Computed values

| formula | space group | system | theory | result |
|---|---|---|---|---|
| TiSnO4 | Cmmm | (010) surface, 10.1 Å film | GGA-PBE | nearest-neighbor distance averaged over all atoms 1.980 Å; vertical distance between the film's topmost and bottommost nuclei 9.063 Å; smallest interatomic separation 1.860 Å |
| ordered Sn<sub>0.25</sub>Si<sub>0.75</sub>C | P3m1, no. 156 | (11-20) surface plane, 4.8 Å thick | GGA-PBEsol | nearest-neighbor distance averaged over all atoms 1.858 Å; vertical distance between the film's topmost and bottommost nuclei 3.593 Å; smallest interatomic separation 1.771 Å |
| CaBGeP | - | slab model of the (100) surface, ~8 Å thick, indexed on the ordered crystal's axes, outermost Ge replaced by Pb | GGA-PBEsol | nearest-neighbor distance averaged over all atoms 2.214 Å; out-of-plane distance between the outermost atoms 6.742 Å; first-neighbor distance from a substitutional site to the film's host atoms 2.563 Å |
| Ta<sub>2</sub>WMo<sub>2</sub> | Cm, no. 8 | (010) surface plane, 4.5 Å thick | GGA-PBE | nearest-neighbor distance averaged over all atoms 2.596 Å; vertical distance between the film's topmost and bottommost nuclei 2.283 Å; smallest interatomic separation 2.564 Å |
| rocksalt lead(II) selenide | Fm-3m, no. 225 | (110) surface plane, 6.6 Å thick | r²SCAN | nearest-neighbor distance averaged over all atoms 3.011 Å; vertical distance between the film's topmost and bottommost nuclei 4.176 Å; smallest interatomic separation 3.000 Å |
| α-titanium sesquioxide | - | (0001) surface plane, 9.3 Å thick | GGA-PBE | nearest-neighbor distance averaged over all atoms 1.947 Å; vertical distance between the film's topmost and bottommost nuclei 8.014 Å; smallest interatomic separation 1.835 Å |
| tetrataenite (NiFe) | - | (101) surface plane, 8.2 Å thick | GGA-PBE | nearest-neighbor distance averaged over all atoms 2.475 Å; vertical distance between the film's topmost and bottommost nuclei 6.142 Å; smallest interatomic separation 2.471 Å |
| C14 Laves phase TaCo<sub>2</sub> | - | (10-10) surface plane, 12.2 Å thick | r²SCAN | nearest-neighbor distance averaged over all atoms 2.437 Å; vertical distance between the film's topmost and bottommost nuclei 10.95 Å; smallest interatomic separation 2.232 Å |
| ScCu2InO4 | P-3m1 | (11-20) surface, 8.1 Å film | DFT-LDA | nearest-neighbor distance averaged over all atoms 1.862 Å; vertical distance between the film's topmost and bottommost nuclei 6.534 Å; smallest interatomic separation 1.785 Å |
| PtPdGeSi | P2<sub>1</sub>/m, no. 11 | (010) surface plane, 5.4 Å thick | GGA-PBE | nearest-neighbor distance averaged over all atoms 2.414 Å; vertical distance between the film's topmost and bottommost nuclei 3.627 Å; smallest interatomic separation 2.361 Å |
| VB | - | (110) film, about 8 Å thick, with Ta for the outermost V | GGA-PBE | nearest-neighbor distance averaged over all atoms 2.139 Å; out-of-plane distance between the outermost atoms 6.302 Å; first-neighbor distance from a substitutional site to the film's host atoms 2.143 Å |
| HfPtSi<sub>2</sub> | Pmn2<sub>1</sub>, no. 31 | (100) surface plane, 8.2 Å thick | GGA-PBE | nearest-neighbor distance averaged over all atoms 2.551 Å; vertical distance between the film's topmost and bottommost nuclei 6.441 Å; smallest interatomic separation 2.485 Å |